Computed values

optB88-vdW//rev-vdW-DF2 run on dissociation of adsorbed SiFCH3 into SiCH3* and F* on Si-terminated t-MoSi2(112) (tetragonal) (remark: the same calculation in rev-vdW-DF2 missed its lab check) finished: reaction barrier measured from the adsorbed reactant = 0.71 eV
r²SCAN-D4//ωB97X-D3(BJ) run on reaction SiOF(g) → SiF(g) + O(g) (remark: not checked against measurements) finished: bond strength (BDE, 0 K) = 5.90 eV
ωB97X-D3(BJ) run on gas-phase oxygen transfer Rh(acac) + N2O → RhO(acac) + N2, acac: acetylacetonate (remark: a ground state's spin is unsure) finished: ΔS_rxn at 298 K and 1 bar = -1.4 J/(mol K), zero-point vibrational energy contribution to the heat of reaction = -6.2 kJ mol⁻¹
DFT-r2SCAN run on amorphous In-Ga-Zn-O (In:Ga:Zn = 4:1:1), O atom (bonded to 3 In and 1 Zn; 3.21 Å from the defect) at interstitial H (charge -1; as a hydroxyl; nearest metals In at 2.4 Å, In at 2.5 Å, In at 2.8 Å, In at 2.9 Å and In at 2.9 Å) (remark: not checked against measurements; a learned potential made the glass; it may ionize in a larger cell; metals trap two of the electrons, and in HSE06 such forms are almost never as stable as charge +1; includes a lasting rearrangement of the glass; without the cell's charged background, about 0.2 eV higher per unit of positive charge; with the core hole its sign may differ) finished: initial-state contribution to the O 1s binding energy shift from the average over O atoms in the defect-free film = -0.07 eV, defect-induced initial-state shift in the O 1s binding energy of the same atom = -0.16 eV
transition-state theory on r²SCAN+rVV10 run on amorphous HfO2 with 6.7×10¹⁴ OH/cm², reaction O-H* + Hf(NEtMe)4 → O-Hf(NEtMe)3* + HNEtMe (Hf(NEtMe)4 = tetrakis(ethylmethylamido)hafnium) at a full inhibitor layer of aniline (bound by aniline + OH* → C6H6N* + H2O; 4.2 per nm²), 1.19 nm² cell, gas at 10 Pa (remark: not checked against measurements; a surface atom is drawn up, over an unknown barrier; one patch of a glass that a learned potential made; with estimated vibrations) finished: Arrhenius activation energy for product desorption into the gas phase at 250 °C = 0.45 eV, lg(A/s⁻¹), desorption of the gaseous product, T = 250 °C = 16.5, log10 of the desorption rate constant of the gaseous product in s⁻¹ at 250 °C = 12.2
DD-RSH-CAM run on cubic CaF2, Mo at an interstitial site (remark: this charge state isn't settled) finished: r_min(Mo–F), charge state q = +6 = 1.88 Å, r_min(Mo–F), charge state q = +5 = 1.93 Å, r_min(Mo–F), charge state q = +4 = 2.02 Å, r_min(Mo–F), charge state q = +3 = 2.09 Å, r_min(Mo–F), charge state q = +2 = 2.18 Å, r_min(Mo–F), charge state q = +1 = 2.24 Å
PBEsol + defect scattering theory run on orthorhombic NiSi [Pnma], substitutional Pt on the Si site (remark: not checked against measurements) finished: isotropic average of the dilute-limit defect resistivity per at.% = 12.6 μΩ cm per at.%
ωB97M-V/SMD//B3LYP-D4 run on aqueous-phase Ge–H bond breaking by the HF2⁻ ion in GeH(GeH3)2-H (a molecular model of germanium), no further explicit waters, etchant at 1 mol/L, direct path with no adduct (remark: this method missed its lab check; the change with temperature is unreliable; with so few waters the separated reactants lie too high, so the etchant seems too reactive; ωB97M-V's barriers for Ge and SiGe are far above those from measured etch rates) finished: ΔG‡ at 80 °C (maximum rise in G from the reactants or any prior minimum) = 131.7 kJ mol⁻¹, log10 of the Eyring rate constant per bond (s⁻¹) at 80 °C and 1 M etchant = -6.6